{"formula": "HfSnO3", "sg": "R-3", "xc": "r²SCAN+rVV10", "remark": "no self-trapped carrier was found", "hole self-trapping energy [eV]": 0.00}
{"formula": "Li2BeGeS4", "sg": "I-4", "xc": "DFT (r2SCAN)", "hole self-trapping energy [eV]": 0.04, "self-trapped hole level depth [eV]": 0.94}
{"formula": "Na2S2O7", "sg": "P-1, No. 2", "xc": "DFT (r2SCAN)", "hole self-trapping energy [eV]": 1.17, "self-trapped hole level depth [eV]": 2.76, "O-centered hole polaron level depth [eV]": 2.76}
{"formula": "TiSrBaGeO6", "sg": "F-43m, No. 216", "xc": "DFT (r2SCAN)", "hole self-trapping energy [eV]": 0.23, "self-trapped hole level depth [eV]": 1.04}